Calculated properties

The (11-20) surface of BiInO3 in R3c (11.7 Å film) was studied in HSE06 hybrid DFT, where its E_vac − E_VBM equals 6.80 eV.